Simulation summary

[r2SCAN+U] FeCuLaCaO5 in P4mm: calculated Eg = 0.70 eV
[r²SCAN] Ni12Ga7GeAs4 in P1, (02-1) surface, no spin: γ_surf = 1.41 J/m2
[r²SCAN] VO2F in P1: crystallographic density Dx = 3.62 g/cm³, energy relative to competing phases = 28 meV/atom, cohesive energy of the solid = 5.43 eV per atom
[r²SCAN] beta-palladium monohydride: crystallographic density Dx = 10.34 g/cm³, energy relative to competing phases = 51 meV/atom, cohesive energy of the solid = 3.28 eV per atom, DOS at EF = 0.22 per eV per atom; vs expt.: cohesive energy 3.29 eV per atom
[r²SCAN] V2Mn2C3 in R-3m: bulk modulus B = 225 GPa
[r²SCAN] CoMn2Y in Pnma: formation energy from the elements = -0.05 eV per atom
[r2SCAN+rVV10] V2O5 (vanadia) in P1, spin-unpolarized: crystallographic density Dx = 3.81 g/cm³, cohesive energy of the solid = 5.86 eV per atom; vs expt.: V2O5 (Pmmn): density 3.352 g/cm³ (295.75 K, pyknometry), cohesive energy 5.56 eV per atom
[r²SCAN] Al2SiC2 in P3m1, spin-unpolarized: atomic volume = 12.0 Å^3/atom